First-principles data

(11-20)-oriented trigonal S1 Zr2 surface (P-3m1), d_slab = 7.0 Å; HISS; electron work function: 3.24 eV
Ti3MoGa2 (P4/mmm), (110) surface, 9.0 Å film; r2SCAN-L; electron work function: 4.45 eV
(100)-oriented tetragonal Ag4 Ba1 Pd2 surface (I4/mmm), d_slab = 7.0 Å; r2SCAN+SOC; electron work function: 3.74 eV
LiNbIrAl (F-43m), (110) surface, 6.5 Å film; r2SCAN; electron work function: 3.67 eV
rhombohedral Al (aluminium) (R-3m), (11-20) slab, d_slab = 11.4 Å; HISS (remark: doubtful); electron work function: 4.18 eV [experiment: Al (Fm-3m): work function = 4.1 eV (metal in Al-SiO2-Si contact)]
1T-tantalum carbosulfide, 2D sheet, 1 ML; HSE06+D3(BJ) (remark: doubtful); electron work function: 5.56 eV
Sc2InSe (P63/mmc), (11-20) surface, 5.4 Å film; r2SCAN; electron work function: 3.37 eV
(100)-oriented orthorhombic Sc1 Te2 surface (Immm), d_slab = 11.7 Å; HSE06; electron work function: 5.00 eV